cluster of 6 Pd atoms on the bare GaAs(110) surface, non-reacted adsorption configuration
functional: r²SCAN+rVV10
remark: this method missed its lab check; an atom lies within the surface; a larger cell may hold a lower, longer shape; rests on an intact structure that is metastable against reacting with the surface; the flat form isn't level
energy of the heaped or upright form less the flat-lying form: -0.77 eV

clean W(110), C atom (bonded to H, O and C, and to 2 W of the surface) of intact adsorbed butanal, surface coverage 0.88 nm⁻²
functional: PBEsol ΔSCF on r²SCAN+rVV10 geometries
remark: its lab check passed, but had no case like this
core-level C 1s binding energy (from the Fermi level, calibrated to one measured line): 285.88 eV

gas-phase reaction [CaMe2]2 → 2 CaMe2
functional: a collision-limit estimate on ωB97M(2)//PBE0-D3(BJ)
remark: not checked against measurements
log10 of an upper bound on the high-pressure rate constant in s⁻¹ (200 °C): -3.8
log10 of an upper bound on the high-pressure rate constant in s⁻¹ (300 °C): 0.3
log10 of an upper bound on the high-pressure rate constant in s⁻¹ (400 °C): 3.1

amorphous Si2N2O surface with 1.7 NH2/nm², 3.4 OH/nm² and 3.4 NH/nm², etch step (*O)SiF3 + HCl(g) → *OH + SiClF3(g) (HCl breaking the last Si-O back bond; once the site has reacted with 2 HF; the site also has a dative bond to *NH2), the Si whose 1.77 Å bond is severed, initially bonded to F (1.64, 1.64, 1.67 Å), N (1.75 Å) and O (1.77 Å), simulation cell of 1.18 nm²
functional: rev-vdW-DF2//r²SCAN+rVV10
remark: r2SCAN+rVV10 missed its lab check on barriers; a higher saddle may lie on the way; its edge-sharing tetrahedra may be unusually reactive; one patch of a glass that a learned potential made; one site of one small amorphous model; the reference surface relaxed to a lower form; the surface is metastable, as it has a lower form
transition-state energy (relative to the separated reactants): 2.13 eV

α-Al2O3 (R-3c), Bi on Al's site, charge +1, spin 1/2, about C3 symmetry, nucleus: O with 3 Al at 1.87 to 2.01 Å and 1 Bi at 2.22 Å, 2.22 Å from the atom with the most spin, mean of 3 alike
functional: PBEsol on HSE06 geometries
isotropic ¹⁷O hyperfine coupling a: -16.1 MHz
axial ¹⁷O hyperfine coupling b (A∥ = a + 2b): -10.4 MHz
quadrupole coupling eQVzz/h of ¹⁷O: 2.19 MHz
net spin on the atom (in its Voronoi cell): 0.061 electrons

anatase titanium(IV) oxide, Cr substituting for Ti, q = -1, S = 3/2, near-D2d symmetry
functional: PBEsol on HSE06 geometries
net spin on all the Cr atoms: 2.61 electrons
net spin on all the O atoms: 0.14 electrons
net spin on all the Ti atoms: 0.25 electrons

Al7BN8 (Cm), Li interstitial, chemically ordered alloy
functional: DD-RSH-CAM
remark: this charge state isn't settled
distance from the Li atom to its nearest neighbour, N (charge -1): 1.80 Å
distance from the Li atom to its nearest neighbour, N (charge -3): 1.82 Å

surface reaction CH3CH(CH3)OH_ads → CH3CH(CH2)OH_ads + H_ads on Mo(110) with 8.0 × 10¹⁴ cm⁻² of preadsorbed Cl, slab area 1.12 × 10⁻¹⁴ cm² per cell
functional: harmonic transition-state theory on RPBE//rev-vdW-DF2
remark: the barrier may be too high, as the path starts above the reactants' lowest state; the layer rearranges into a higher form than its reference, and a lower one may exist; may be too fast, as any rise to the separated fragments isn't counted
log10 of the reaction probability per collision from the gas (300 °C, if the layer doesn't block it): -29.0

a-Ga2O3, Ga atom (bonded to 4 O; 2.52 Å from the defect) at interstitial H (charge +1; as a hydroxyl; nearest metals Ga at 2.3 Å, Ga at 2.3 Å, Ga at 2.5 Å, Ga at 2.5 Å and Ga at 3.1 Å)
functional: DFT-r2SCAN
remark: not checked against measurements; a learned potential made the glass; without the cell's charged background, about 0.2 eV higher per unit of positive charge; with the core hole its sign may differ
initial-state Ga 1s binding-energy shift (relative to its element's mean in the defect-free film): 0.13 eV
initial-state Ga 1s binding-energy shift (relative to the same atom without the defect): 0.13 eV

gallium mononitride (GaN), P-Mg pair (P_N–Mg_Ga), q = 0, S = 1/2, approximately C_3v symmetry
functional: r²SCAN on HSE06 geometries
net spin on all the Ga atoms: 0.03 electrons
net spin on all the Mg atoms: 0.05 electrons
net spin on all the N atoms: 0.43 electrons
net spin on all the P atoms: 0.49 electrons

amorphous InZnO_x (In/Zn = 1/5), O atom (neighbours Zn at 1.97 Å (which has 4 O), Zn at 1.99 Å (4 O), Zn at 2.01 Å (4 O), Zn at 2.03 Å (4 O)), melt-quench model no. 3, without defects, 1 eV smearing, energy calibration from the experimental ZnO peak position
functional: r²SCAN with a full core hole
remark: such values missed their lab check; a learned potential made the glass
onset of the O K-edge absorption (where the cross-section reaches 0.25 Mb): 532.10 eV
centroid of the O K-edge absorption (over 528 to 548 eV): 538.49 eV
peak energy of the O K-edge absorption (1st of 2 peaks): 534.5 eV
peak energy of the O K-edge absorption (2nd of 2 peaks): 537.8 eV

Ru(0001) with one fcc-bound H atom per top-layer Ru atom, C atom (in C16H41HfN4, which has no bond to the surface; bonded to 2 H, N and C; C-N 1.46 Å, C-C 1.53 Å; one of 5 alike) of reacted Hf(NEt2)4 (turned into C16H41HfN4 (with H from the slab, with no bond to the surface)), surface coverage 0.63 nm⁻²
functional: r²SCAN on r²SCAN+rVV10 geometries
remark: other products may be lower
Bader charge of C (ground state): 0.41 e
range of the initial-state C 1s shifts over the like atoms (highest less lowest): 0.69 eV

α-cristobalite SiO2(101) with 4.9 single silanols per nm², etch step (*O)2(*S)SiF + H(g) → (*O)2SiHF + *S• (H• breaking the Si-S back bond, from the Si side; S in place of one of the site's O neighbours), 1.63 nm² cell
functional: transition-state theory on r²SCAN+rVV10
remark: this method missed its lab check on barriers; a lower path may exist; semilocal DFT tends to lower or remove radicals' barriers
log10 of the rate of crossing the barrier in s⁻¹ (from the gas at 1 Torr, per free site, 25 °C): -2.2
log10 of the rate of crossing the barrier in s⁻¹ (from the gas at 1 Torr, per free site, 250 °C): 0.8
log10 of the rate of crossing the barrier in s⁻¹ (from the gas at 1 Torr, per free site, 600 °C): 2.3

bilayer of GaSe-type Ga2SSe (Se-Ga-Ga-S from the bottom) on ZrS2 in AbC AbbA stacking, stacking written from the bottom layer up, anion sites capitalized, lattice mismatch fully accommodated by strain
functional: DFT (LDA)
remark: not checked against measurements
interlayer spacing between the facing atomic planes: 2.879 Å
electrostatic potential step (vacuum above minus below): -63.1 mV
interlayer shear mode of rigid layers: 20.0 cm-1
interlayer breathing mode of rigid layers: 36.8 cm-1

gaseous SbCl2(NHtBu), name: (tert-butylamido)dichloroantimony
functional: binary-encounter-Bethe (BEB) theory on Hartree-Fock orbitals with an ωB97M-V threshold
remark: not checked against measurements
electron-impact ionization rate coefficient (Maxwellian electrons, kT = 2 eV): 4.8e-16 m³/s
electron-impact ionization rate coefficient (Maxwellian electrons, kT = 3 eV): 4.1e-15 m³/s
electron-impact ionization rate coefficient (Maxwellian electrons, kT = 5 eV): 2.8e-14 m³/s
electron-impact ionization rate coefficient (Maxwellian electrons, kT = 10 eV): 1.5e-13 m³/s

amorphous GaZnO_x (Ga/Zn = 1/1), O atom (bonded to 2 Ga and 1 Zn at 1.81 to 2.01 Å), quenched structure 4, no defects
functional: r²SCAN with semicore states
remark: such values missed their lab check; a learned potential made the glass; the sign means little, as η is near 1
quadrupole coupling C_Q of ¹⁷O: 4.94 MHz

elemental silicon (Si), Sn-Pt pair (Sn_Si–Pt_Si), charge +1, spin 1/2, about Cs symmetry, nucleus: Si with 4 Si at 2.34 to 2.36 Å, 6.14 Å from the atom with the most spin, mean of 2 alike
functional: PBEsol on HSE06 geometries
remark: the isotropic part lacks core polarization
isotropic ²⁹Si hyperfine coupling a: -19.6 MHz
axial ²⁹Si hyperfine coupling b (A∥ = a + 2b): -4.52 MHz

O-deficient site (V_O) with added N close to the a-HfO2/a-In2O3 interface, 6.5 angstroms inside the In2O3 (amorphous) from interface 1
functional: DFT-HSE06
remark: one site in one model; a lower structure may be missing; the defect moves or rebonds away from this site; includes a wider rearrangement of the stack; an unsure charge correction; its depth differs with its charge; not checked against measurements
passivation reaction energy (negative if exothermic) exchanging atoms with N2 molecules (Fermi level at mid-gap of amorphous In2O3): -4.22 eV
passivation reaction energy (negative if exothermic) from NH3, releasing 3/2 H2 (Fermi level at mid-gap of amorphous In2O3): -3.11 eV

GeSe2 (amorphous), one Kr atom
functional: r²SCAN on r²SCAN+rVV10 geometries
remark: not checked against measurements; a learned potential made the glass; in some cells counted from a lower form of the glass
solution energy at the lowest site (from the free gas, negative if bound, median over 5 cells): 0.07 eV

c-boron monoarsenide, S substituting for As, charge state q = 0, spin S = 1/2
functional: DFT-HSE06
remark: from a small supercell, whose images affect the defect strongly; the force constants are rough
on-site force constant of S (softest direction): 9.3 eV/Å²
on-site force constant of S (intermediate direction): 17.8 eV/Å²
on-site force constant of S (stiffest direction): 17.8 eV/Å²

free-standing 1T-HfSe2 monolayer with Co at the Hf site
functional: r²SCAN+rVV10
remark: depends on the cell's size; a carrier spreads over the cell; such values missed their lab check
transition level above valence band (0/-1): 0.19 eV
transition level below conduction band (0/-1): 0.76 eV
transition level relative to the vacuum level (0/-1): -5.71 eV

aluminium nitride (AlN), Zr-Zn pair (Zr_Al–Zn_Al), charge +1, spin 1/2, about Cs symmetry, nucleus: Zr with 5 N at 2.03 to 2.93 Å, part of the defect, 4.98 Å from the atom with the most spin
functional: PBEsol on HSE06 geometries
quadrupole coupling eQVzz/h of ⁹¹Zr: -15.4 MHz
net spin on the atom (in its Voronoi cell): 0.006 electrons

amorphous indium gallium zinc oxide with an atomic ratio of In:Ga:Zn = 2:1:2, O atom (bonded to 2 In and 1 Zn at 1.90 to 2.04 Å), quenched structure 6, no defects
functional: r²SCAN with semicore states
remark: such values missed their lab check; a learned potential made the glass
quadrupole coupling C_Q of ¹⁷O: 4.26 MHz

indium gallium zinc oxide (InGaZnO4) (P2/m), W substituting for Ga, Ga and Zn ordered in rows, charge +2, spin 1/2, about Cs symmetry, nucleus: W with 5 O at 1.84 to 2.11 Å, part of the defect and with the most spin
functional: PBEsol on HSE06 geometries
remark: sensitive to the k-mesh
net spin on the atom (in its Voronoi cell): 0.552 electrons